Calculated properties

GGA-PBE run on N₃TiVZr [P3m1] (remark: doubtful: it includes the strain energy of another functional's geometry) finished: enthalpy of formation = -1.40 eV/atom
r²SCAN run on Li₂O₄Se [Cmcm] finished: enthalpy of formation = -1.55 eV/atom [lab value: Li2O4Se (R-3): formation enthalpy = -1127.7 kJ/mol (single crystal, 298.15 K, solution calorimetry)]